Calculated properties

When the point defect V_Br^{0} in Br2F4Rb2Se in I4/mmm (36-atom cell) is calculated with r²SCAN, the total spin magnetic moment of the cell is 1 Bohr magnetons and the largest on-site spin moment is 0.274 Bohr magnetons.
When V substituting for Sn in Cd2SnSe4 in I-4 (1 in 5) is calculated with LDA+U, the total spin magnetic moment of the cell is 1.001 Bohr magnetons and the largest on-site spin moment is 1.210 Bohr magnetons.
When AsMg8O2S5 in Cm (far pair) is calculated with r²SCAN+D3(BJ)-ATM, the total spin magnetic moment of the cell is 2 Bohr magnetons, the largest on-site spin moment is 0.462 Bohr magnetons and the pair interaction energy (negative = attractive) is 0.072 eV.
We ran r²SCAN on the point defect Li_Zr in barium zirconium oxide in I4/mcm (1 in 6) and found that its total spin magnetic moment of the cell is 3.001 Bohr magnetons and its largest on-site spin moment is 0.372 Bohr magnetons.
When the point defect V_S^{0} (site 3 of 3) in AlCrLa3S7 in P63 (24-atom cell) is calculated with GGA-PBEsol (remark: doubtful: the moment doesn't fit the electron count, so bands are partly filled on this k-mesh), the total spin magnetic moment of the cell is 7.5 Bohr magnetons and the largest on-site spin moment is 3.169 Bohr magnetons.
We ran rVV10 on Bi substituting for Te in InGa3TeSe3 in P3m1 (1 in 4) (remark: doubtful: the moment doesn't fit the electron count, so bands are partly filled on this k-mesh) and found that its total spin magnetic moment of the cell is 0.550 Bohr magnetons and its largest on-site spin moment is 0.096 Bohr magnetons.
When a neutral Zn vacancy in MgCd2ZnSe4 in P-42m (32-atom cell) is calculated with DSH (remark: doubtful), the total spin magnetic moment of the cell is 0.250 Bohr magnetons and the largest on-site spin moment is 0.039 Bohr magnetons.
We ran PBEsol+U on the point defect Np_U in potassium monouranate in I4/mmm (1 in 5) and found that its total spin magnetic moment of the cell is 1 Bohr magnetons and its largest on-site spin moment is 0.929 Bohr magnetons.